Computed values

- Ni$_{6}$AuZn$_{2}$ (space group C2/m, monoclinic): DFT-r2SCAN elastic constant C$_{11}$ 275 GPa, elastic constant C$_{12}$ 156 GPa, elastic constant C$_{13}$ 128 GPa, elastic constant C$_{22}$ 235 GPa, elastic constant C$_{23}$ 157 GPa, elastic constant C$_{33}$ 247 GPa
- Au$_{3}$Ge$_{4}$ (space group C2/m, monoclinic): DFT-r2SCAN elastic constant C$_{11}$ 131 GPa, elastic constant C$_{12}$ 92.3 GPa, elastic constant C$_{13}$ 70.1 GPa, elastic constant C$_{22}$ 108 GPa, elastic constant C$_{23}$ 73.3 GPa, elastic constant C$_{33}$ 125 GPa
- La$_{2}$AlGe$_{2}$ (space group C2/c, monoclinic): DFT-r2SCAN elastic constant C$_{46}$ -5.3 GPa
- MgMo$_{6}$Te$_{6}$ (space group C2/m, monoclinic): r²SCAN+rVV10 elastic constant C$_{11}$ 42.3 GPa, elastic constant C$_{12}$ 12.9 GPa, elastic constant C$_{13}$ 16.0 GPa, elastic constant C$_{22}$ 209 GPa, elastic constant C$_{23}$ 20.5 GPa, elastic constant C$_{33}$ 67.8 GPa
- Ag2Cr2SbS6 (space group C2/m): DFT-r2SCAN elastic constant C$_{46}$ 2.1 GPa
- LaYMg$_{6}$ (space group R$\bar{3}$m, rhombohedral): DFT-r2SCAN elastic constant C$_{11}$ 88.6 GPa, elastic constant C$_{12}$ 20.3 GPa, elastic constant C$_{13}$ 13.6 GPa, elastic constant C$_{33}$ 90.2 GPa, elastic constant C$_{44}$ 24.5 GPa, elastic constant C$_{14}$ -11.9 GPa
- C10H8N2O8 (space group P21/c): r²SCAN+rVV10 elastic constant C$_{11}$ 39.7 GPa, elastic constant C$_{12}$ 30.8 GPa, elastic constant C$_{13}$ 15.7 GPa, elastic constant C$_{22}$ 59.9 GPa, elastic constant C$_{23}$ 12.0 GPa, elastic constant C$_{33}$ 30.8 GPa
- CrSnSe3 (space group R-3): r²SCAN+rVV10 elastic constant C$_{11}$ 117 GPa, elastic constant C$_{12}$ 35.5 GPa, elastic constant C$_{13}$ 17.8 GPa, elastic constant C$_{33}$ 36.4 GPa, elastic constant C$_{44}$ 7.5 GPa, elastic constant C$_{14}$ -0.1 GPa
- NaCa2ReN4 (space group Pmn21): DFT-r2SCAN elastic constant C$_{11}$ 113 GPa, elastic constant C$_{12}$ 78.9 GPa, elastic constant C$_{13}$ 60.9 GPa, elastic constant C$_{22}$ 113 GPa, elastic constant C$_{23}$ 49.9 GPa, elastic constant C$_{33}$ 52.0 GPa
- C2H9N4O5P (space group P-1): r²SCAN+rVV10 elastic constant C$_{45}$ 2.3 GPa, elastic constant C$_{46}$ 2.3 GPa, elastic constant C$_{56}$ -0.2 GPa
- rock-salt AgCl (space group Fm-3m): DFT-r2SCAN elastic constant C$_{11}$ 70.2 GPa, elastic constant C$_{12}$ 40.7 GPa, elastic constant C$_{44}$ 5.6 GPa [experimental value: C11 = 60.1 GPa (NaCl type, single crystal, 298 K), C12 = 36.4 GPa (rock-salt, single crystal, 300 K), C44 = 6.16 GPa (rock-salt, single crystal, 300 K)]
- Pd$_{2}$PtSb (space group P4/mmm, tetragonal): DFT-r2SCAN elastic constant C$_{11}$ 215 GPa, elastic constant C$_{12}$ 161 GPa, elastic constant C$_{13}$ 155 GPa, elastic constant C$_{33}$ 210 GPa, elastic constant C$_{44}$ 38.9 GPa, elastic constant C$_{66}$ 39.5 GPa
- Ba$_{3}$Au$_{4}$P$_{2}$ (space group C2/m, monoclinic): r²SCAN+rVV10 elastic constant C$_{11}$ 96.9 GPa, elastic constant C$_{12}$ 43.5 GPa, elastic constant C$_{13}$ 43.6 GPa, elastic constant C$_{22}$ 130 GPa, elastic constant C$_{23}$ 45.4 GPa, elastic constant C$_{33}$ 101 GPa
- Ti$_{3}$O (space group P312, trigonal): DFT-r2SCAN elastic constant C$_{11}$ 257 GPa, elastic constant C$_{12}$ 140 GPa, elastic constant C$_{13}$ 91.5 GPa, elastic constant C$_{33}$ 339 GPa, elastic constant C$_{44}$ 97.4 GPa, elastic constant C$_{15}$ -33.8 GPa
- BaPdCu$_{2}$ (space group R3m, rhombohedral): DFT-r2SCAN elastic constant C$_{11}$ 117 GPa, elastic constant C$_{12}$ 46.6 GPa, elastic constant C$_{13}$ 23.2 GPa, elastic constant C$_{33}$ 98.0 GPa, elastic constant C$_{44}$ 9.8 GPa, elastic constant C$_{14}$ 3.6 GPa
- PaNBr (space group R$\bar{3}$m, rhombohedral): r²SCAN+rVV10 elastic constant C$_{11}$ 162 GPa, elastic constant C$_{12}$ 58.7 GPa, elastic constant C$_{13}$ 15.0 GPa, elastic constant C$_{33}$ 45.9 GPa, elastic constant C$_{44}$ 10.3 GPa, elastic constant C$_{14}$ 0.5 GPa